DFT results

Crystal, Space group, Functional, K0 [GPa]
LaCoSn₅, P4/mmm, r2SCAN meta-GGA, 71
RuRhP, F-43m, SevenNet-l3i5 (machine-learned potential), 254
Ta3WMo2, P4/mmm, EAM (force field), 225
TaNbWMo, I4/mmm, HSE12s, 254
NiZnAl, P4₂/mmc, HSE06 hybrid DFT, 113
Ga₄PAs₂Sb, I-4, GGA-PBEsol, 68
Cd₃STeSe, Cm, PET-MAD-S 1.6 (machine-learned potential), 46
Hf₂V₂C₃N, Pmmm, GGA-PBEsol, 263